Simulation summary

A C atom (in C10H24MoN3; bonded to 3 H and C; one of 6 alike) of the adsorbed product of the step N-H* + Mo(NtBu)2(NMe2)2 → N-Mo(NtBu)2(NMe2)* + HNMe2 on β-Si3N4(0001) with 6.0 NH2 and 6.0 NH per nm² (coverage 0.67 per nm²) was studied in PBEsol ΔSCF on r²SCAN+rVV10 geometries (remark: its lab check passed, but had no case like this; the product may have lower forms), where its C 1s BE (vs. E_vac of the adsorbate-free surface, one-point calibration to experiment) equals 289.15 eV.
Within HSE06 on r²SCAN geometries, the metal atom (of those within 4 Å) whose 1s level changes most at an O vacancy (charge +2) in amorphous In2O3 (remark: such values missed their lab check, which had only other elements; a learned potential made the glass; some sites aren't minima in HSE06; some sites include a lasting rearrangement of the glass) is found to have a mean abs(C_Q) of ¹¹⁵In over 16 sites where the atom is In of 281 MHz, a ¹¹⁵In quadrupole coupling e²qQ/h (C_Q), smallest magnitude among 16 sites occupied by In of 175 MHz, a largest absolute ¹¹⁵In quadrupole coupling constant C_Q among 16 sites where the atom is In of 399 MHz, a variability (1 SD) in the magnitude of the ¹¹⁵In QCC (C_Q) across 16 In-occupied sites of 73 MHz, an unsigned ¹¹⁵In QCC (C_Q), avg. of the 3 sites with In–O CN of 4 of 294 MHz and an unsigned ¹¹⁵In QCC (C_Q), avg. of the 13 sites with In–O CN of 5 of 278 MHz.
Within B3LYP-D4/C-PCM with no outer waters, [Ga(C3H7NO2)(OH)(H2O)4]²⁺(aq) (octahedral, singlet, ligand bound by 1 carboxyl O, protonated at amine N; ligand, in any protonation state: β-alaninate) is found to have a highest harmonic vibrational frequency of 3807 1/cm.
Within r²SCAN+rVV10, butanal adsorbed on 4H-SiC(0001), with one OH on each top Si atom (adsorbed as the whole molecule, 1.02 per square nanometre) (remark: an idealized termination) is found to have a net charge of the adsorbed species by Bader partitioning of 0.01 e and an adsorption-induced vacuum level shift of -0.37 eV.
ion-pair production in the gas phase (e + InH(OH2) → In(OH2)⁺ + H⁻ + e) was studied in B2GP-PLYP-D3(BJ)//ωB97X-D3(BJ) (remark: not checked against measurements), where its thermochemical threshold at 0 K equals 6.97 eV.
Within LAK on r²SCAN geometries, an O atom (bonded to 2 In and 1 Zn; 2.40 Å from the defect) at an O vacancy (charge +2; the missing O was bonded to 2 In, 1 Ga and 1 Zn; nearest metals Zn at 1.9 Å, Ga at 2.0 Å, In at 2.4 Å, In at 2.6 Å and Ga at 3.3 Å) in amorphous In-Ga-Zn-O (In:Ga:Zn = 2:1:2) (remark: such values missed their lab check; a learned potential made the glass) is found to have a C_Q(¹⁷O) of -4.92 MHz.
Within PBEsol ΔSCF on r²SCAN+rVV10 geometries, a surface Al atom (bonded to 6 Ni and 3 Al, and to F and C of the adsorbate; 0.1 Å above the adsorbate-free surface's top heavy atom) beside reacted hexafluorobutadiene (split into 2 × F (on Al) and C4F4 (on Al and Ni)) on bare NiAl(110) (coverage 1.08 per nm²) (remark: its lab check passed, but had no case like this; other products may be lower) is found to have an Al 2p3/2 BE shift from the substrate signal of 0.88 eV.
Within HSE06, intralayer interstitial Mo in free-standing monolayer MoSe2 (2H phase) (remark: the same atoms are lower as another defect; not checked against measurements) is found to have a binding energy of the free neutral atom to the sheet (positive if bound) of 0.80 eV.
Within r²SCAN, an O atom (bonded to 4 Zn; 2.63 Å from the defect) at an O vacancy holding two H (charge 0; as two H on metals; the missing O was bonded to 1 In and 3 Zn; nearest metals Zn at 1.9 Å, Zn at 2.1 Å, Zn at 2.3 Å, In at 2.6 Å and Zn at 3.1 Å) in amorphous In-Ga-Zn-O (In:Ga:Zn = 1:1:4) (remark: not checked against measurements; a learned potential made the glass; with the core hole its sign may differ) is found to have an O 1s BE shift (initial state only) vs. mean O BE of the defect-free film of -0.01 eV and an initial-state O 1s core-level binding energy shift relative to the same atom in the defect-free structure of -0.13 eV.
Within HSE06, Al on Pt's site in a stack of amorphous HfO2 between Pt(111) electrodes (outermost electrode layer at interface 1, site coordinated by 1 O + 9 Pt, 9.9×10¹³ cm⁻²) (remark: one site in one model; run without spin; only its sign was checked against measurements) is found to have a shift in electron barrier height (positive if the EWF increases) of -0.06 eV.
Within transition-state theory on PBE0-D3(BJ)//ωB97M-V, the gas-phase reaction ScCl3 + H2O → ScCl2(OH) + HCl (remark: not checked against measurements; the saddle lies below the separated products; the reactants first form a complex; a lower saddle may have been missed; the barrier from the reactants' complex may be much higher) is found to have a log10 of the rate per molecule in s⁻¹ at a co-reactant partial pressure of 100 Pa and 200 °C of 4.3, a log10 of the rate per molecule in s⁻¹ at a co-reactant partial pressure of 100 Pa and 300 °C of 4.9 and a log10 of the rate per molecule in s⁻¹ at a co-reactant partial pressure of 100 Pa and 400 °C of 5.3.
Within RPBE//rev-vdW-DF2, the reaction cyclo[CH(SiH)CHCHCHCH]* → cyclo[CH(Si)CHCHCHCH]* + H* on Ni/Si-terminated NiSi(010) (axes b < a < c) (remark: not checked against measurements) is found to have a reaction energy relative to isolated adsorbed species, without coadsorbate interactions of 0.35 eV.
Within RPBE + harmonic transition-state theory, nitrogen diffusing interstitially in cubic Ni (Fm-3m) (FM spin configuration) (remark: this method missed its lab check on diffusivities) is found to have a log10 diffusivity (m²/s, T = 100 °C) of -23.1, a log10 diffusivity (m²/s, T = 400 °C) of -15.6, a log10 diffusivity (m²/s, T = 800 °C) of -12.1, a diffusion E_a (local Arrhenius slope, 400 °C) of 1.25 eV and a log₁₀ of the diffusivity prefactor in m²/s at 400 °C of -6.2.
The reaction P (second layer) + Si (top layer) → P (top layer) + Si (second layer) (direct exchange between the top two layers; the two bonded atoms swap places directly, with no adatom or vacancy to help) on adsorbate-free Si(001)-(2×1) strained biaxially by −1.5% in the surface plane (A = 2.29 nm² per surface cell) was studied in RPBE//r²SCAN+rVV10 (remark: not checked against measurements), where its ΔE_rxn equals -0.62 eV and its ΔE_rxn, product at the best site found equals -0.67 eV.
a freestanding Hf0.5Zr0.5O2 membrane with (001) faces and 4 cation layers, derived from the monoclinic P21/c polymorph (cations ordered in alternating Hf and Zr planes, 2 H2O per surface, in-plane cell area 27 Å²) was studied in r²SCAN+rVV10 (remark: the same calculation in HSE06 missed its lab check; sensitive to the arrangement of H; the k-mesh can miss a band edge), where its ionization energy from the bulk VBM at the surface with the higher vacuum level equals 6.42 eV and its IP (bulk VBM, lower-vacuum-level side) equals 6.24 eV.
gaseous TeH(NCO) (name: hydrido(isocyanato)tellurium) was studied in ωB97M-V without VV10//ωB97X-D3(BJ), where its permanent dipole moment (PDM) equals 2.86 D.
Within rev-vdW-DF2, Hf(OMe)4 adsorbed on Mo(110), with half a layer of O in threefold hollows (2×1) (adsorbed as the whole molecule, 0.89 per square nanometre) (remark: not checked against measurements; counts from the monomer, though the vapour can be largely dimers) is found to have a binding energy to the surface (negative if bound) of -2.35 eV.
Within r²SCAN, DB_N (Si–N–Si site) in the vicinity of the SiO2-on-Si3N4 interface (5.1 Å from interface 1 on the amorphous Si3N4 side) (remark: one site in one model; the glass itself may hold the carrier; the same calculation in HSE06 missed its lab check) is found to have a (0/-1) charge transition level above the VBM of amorphous Si3N4 of 0.74 eV and a (-1/-3) charge transition level above the VBM of amorphous Si3N4 of 3.27 eV.
Within HSE06, Re on Zr's site in monoclinic ZrO2 (P21/c) (net spin 1 μB at charge -2 and 0 μB at charge -3) (remark: one charge is never the lowest (negative U); the spin is unsure) is found to have a mass-weighted displacement ΔQ between charge states -2 and -3 of 7.59 amu^½ Å and a maximum ionic displacement between the -2 and -3 charge states of 0.90 angstrom.
Si on Ga's site in wurtzite GaN (P63mc) (charge +1, no free-carrier scattering, 1e20 defects/cm³) was studied in HSE06 (partly with r²SCAN force constants) + T-matrix and Boltzmann transport (remark: the same calculation in r2SCAN missed its lab check on dopants that give free carriers; the defect's scattering is probably a little low), where its mean defect-induced phonon scattering rate at 1 THz equals 0.024 ns⁻¹, its mean defect-induced phonon scattering rate at 1.5 THz equals 0.12 ns⁻¹, its mean defect-induced phonon scattering rate at 2 THz equals 0.40 ns⁻¹, its mean defect-induced phonon scattering rate at 3 THz equals 2.1 ns⁻¹, its mean defect-induced phonon scattering rate at 4 THz equals 7.5 ns⁻¹ and its mean defect-induced phonon scattering rate at 6 THz equals 47 ns⁻¹.
Within transition-state theory on ωB97M-V//PBE0-D3(BJ), the gas-phase reaction Ge(OiPr)4 + HF → GeF(OiPr)3 + iPrOH (remark: not checked against measurements; the barrier from the reactants' complex may be much higher) is found to have a log10 of the rate per molecule in s⁻¹ at a co-reactant partial pressure of 100 Pa and 200 °C of 0.3, a log10 of the rate per molecule in s⁻¹ at a co-reactant partial pressure of 100 Pa and 300 °C of 0.7 and a log10 of the rate per molecule in s⁻¹ at a co-reactant partial pressure of 100 Pa and 400 °C of 1.1.
H interstitial in amorphous In-Ga-Zn-O (In:Ga:Zn = 2:3:1) (sample #3 (174 atoms), Fermi level at the CBM, relative to ½H2) was studied in r²SCAN (remark: a learned potential made the glass; the activation energy is too high, to judge by measurements), where its E_f + E_m (lowest formation energy, long-range migration barrier), q = +1 equals 0.29 eV.
Within rev-vdW-DF2, Al(CH3)2Cl on Al-terminated Al3Ti(110) (remark: an adsorbate has partly split; some starts fell apart, so it may be short-lived) is found to have a d(Al_ads–Ti_surf), shortest of 2.93 angstrom, a minimum Al(ads)-Al(surf) bond distance of 3.01 angstrom, a d(Cl_ads–Al_surf), shortest of 2.52 angstrom, a r(Al–C) within the adsorbate of 2.00 angstrom and a r(Al–Cl) within the adsorbate of 2.69 angstrom.
Within PBEsol, brookite TiO2 with 2 Al substituting for Ti and 1 O vacancy per 8 formula units (relaxed to zero stress, lowest-energy configuration sampled) (remark: the same calculation in r2SCAN+rVV10 missed its lab check; a lower form of the rutile cell exists; a lower form of the brookite cell exists; these methods wrongly put other TiO2 phases below rutile; the brookite cell's phonons weren't tested) is found to have an energy with the rutile phase taken as zero of -44.0 meV per formula unit.